First-principles data

1. a-InGaZnO4 (cooling rate 270 K/ps), In atom (bonded to 5 O; 3.97 Å from the defect) at interstitial H (charge -1; as H on metal; nearest metals Zn at 1.6 Å, In at 2.1 Å, Ga at 2.3 Å, Ga at 2.9 Å and Ga at 3.0 Å): HSE06 on r2SCAN geometries (remark: such values missed their lab check, which had only other elements; a learned potential made the glass; usually not the lowest form at this charge) ¹¹⁵In nuclear quadrupole coupling constant (C_Q) 362 MHz
2. amorphous indium gallium oxide with an atomic In:Ga ratio of 3:1, In atom (bonded to 6 O; to 5 O without the defect; 2.54 Å from the defect) at interstitial H (charge -1; as a hydroxyl; nearest metals In at 2.5 Å, In at 2.7 Å, In at 2.7 Å, In at 2.7 Å and In at 2.8 Å): LAK on r2SCAN geometries (remark: such values missed their lab check, which had only other elements; a learned potential made the glass; it may ionize in a larger cell; metals trap two of the electrons, and in HSE06 such forms are almost never as stable as charge +1) ¹¹⁵In nuclear quadrupole coupling constant (C_Q) -178 MHz
3. amorphous multicomponent oxide with In, Ga and Zn cations in a mole ratio of 5:1:6, In atom (bonded to 6 O; 3.50 Å from the defect) at an O vacancy holding two H (charge 0; as two H on metals; the missing O was bonded to 1 In and 3 Zn; nearest metals Zn at 1.9 Å, Zn at 1.9 Å, In at 2.1 Å, Zn at 2.2 Å and In at 3.6 Å): LAK on r2SCAN geometries (remark: such values missed their lab check, which had only other elements; a learned potential made the glass) ¹¹⁵In nuclear quadrupole coupling constant (C_Q) -163 MHz
4. amorphous In-Ga-Zn oxide (In:Ga:Zn = 3:1:1), In atom (bonded to 6 O; to 5 O without the defect; 2.94 Å from the defect) at interstitial H (charge +1; as a hydroxyl; nearest metals In at 2.5 Å, In at 2.8 Å, In at 2.9 Å, In at 3.1 Å and In at 3.1 Å): HSE06 on r2SCAN geometries (remark: such values missed their lab check, which had only other elements; a learned potential made the glass) ¹¹⁵In nuclear quadrupole coupling constant (C_Q) -374 MHz
5. amorphous multicomponent oxide with In, Ga and Zn cations in a mole ratio of 2:1:1, In atom (with a share of the trapped electrons; neighbours O at 2.06, 2.08 and 2.18 Å; nearest metal In at 2.81 Å; 1.26 Å from the defect) at an O vacancy (charge 0; the missing O was bonded to 2 In and 2 Zn; nearest metals In at 1.3 Å, In at 1.8 Å, Zn at 2.3 Å, Zn at 2.7 Å and Ga at 3.5 Å): LAK on r2SCAN geometries (remark: such values missed their lab check, which had only other elements; a learned potential made the glass; includes a lasting rearrangement of the glass; the sign means little, as η is near 1) ¹¹⁵In nuclear quadrupole coupling constant (C_Q) -262 MHz, electric field gradient asymmetry parameter 0.98
6. amorphous multicomponent oxide with In, Ga and Zn cations in a mole ratio of 4:2:3, In atom (bonded to 5 O; to 6 O without the defect; 2.19 Å from the defect) at an O vacancy (charge 0; the missing O was bonded to 3 In and 1 Zn; nearest metals In at 1.9 Å, In at 2.2 Å, Zn at 2.3 Å, In at 2.3 Å and Zn at 3.2 Å): LAK on r2SCAN geometries (remark: such values missed their lab check, which had only other elements; a learned potential made the glass; it may ionize in a larger cell) ¹¹⁵In nuclear quadrupole coupling constant (C_Q) 271 MHz
7. amorphous indium gallium oxide with an atomic In:Ga ratio of 1:1, In atom (bonded to 4 O at 2.01 to 2.12 Å), defect-free, quenched sample 4: r2SCAN (remark: such values missed their lab check, which had only other elements; a learned potential made the glass) ¹¹⁵In nuclear quadrupole coupling constant (C_Q) -318 MHz, electric field gradient asymmetry parameter 0.86
8. amorphous multicomponent oxide with In, Ga and Zn cations in a mole ratio of 3:1:2, In atom (bonded to 6 O; 2.59 Å from the defect) at an O vacancy holding one H (charge +1; as H on metal; the missing O was bonded to 3 In and 1 Zn; nearest metals Zn at 1.8 Å, In at 2.1 Å, In at 2.5 Å, In at 2.6 Å and Zn at 3.6 Å): HSE06 on r2SCAN geometries (remark: such values missed their lab check, which had only other elements; a learned potential made the glass) ¹¹⁵In nuclear quadrupole coupling constant (C_Q) -219 MHz
9. amorphous multicomponent oxide with In, Ga and Zn cations in a mole ratio of 2:1:3, In atom (bonded to 5 O; 3.25 Å from the defect) at an O vacancy holding one H (charge +1; as H on metal; the missing O was bonded to 1 In, 2 Ga and 1 Zn; nearest metals Ga at 1.8 Å, Zn at 2.0 Å, Ga at 2.3 Å, In at 2.6 Å and In at 3.3 Å): LAK on r2SCAN geometries (remark: such values missed their lab check, which had only other elements; a learned potential made the glass) ¹¹⁵In nuclear quadrupole coupling constant (C_Q) -194 MHz
10. amorphous In2O3, In atom (bonded to 6 O at 2.12 to 2.37 Å), defect-free, quenched sample 1: HSE06 on r2SCAN geometries (remark: such values missed their lab check, which had only other elements; a learned potential made the glass) ¹¹⁵In nuclear quadrupole coupling constant (C_Q) -166 MHz
11. amorphous multicomponent oxide with In, Ga and Zn cations in a mole ratio of 1:2:1, In atom (with a share of the trapped electrons; neighbours O at 2.17, 2.22, 2.35 and 2.37 Å; nearest metal Ga at 2.65 Å; 4.55 Å from the defect) at interstitial H (charge -1; as a hydroxyl; nearest metals Ga at 2.3 Å, Zn at 2.3 Å, In at 2.6 Å, Ga at 2.8 Å and Ga at 3.0 Å): HSE06 on r2SCAN geometries (remark: such values missed their lab check, which had only other elements; a learned potential made the glass; it may ionize in a larger cell; metals trap two of the electrons, and in HSE06 such forms are almost never as stable as charge +1) ¹¹⁵In nuclear quadrupole coupling constant (C_Q) -400 MHz, electric field gradient asymmetry parameter 0.26
12. amorphous multicomponent oxide with In, Ga and Zn cations in a mole ratio of 4:1:1, In atom (bonded to 5 O and 1 H; to 6 O without the defect; 1.89 Å from the defect) at an O vacancy holding one H (charge -1; as H on metal; the missing O was bonded to 3 In and 1 Ga; nearest metals In at 1.6 Å, In at 1.7 Å, In at 2.5 Å, In at 3.3 Å and In at 3.4 Å): r2SCAN (remark: such values missed their lab check, which had only other elements; a learned potential made the glass; it may ionize in a larger cell; metals trap two of the electrons, and in HSE06 such forms are almost never as stable as charge +1) ¹¹⁵In nuclear quadrupole coupling constant (C_Q) 121 MHz, electric field gradient asymmetry parameter 0.75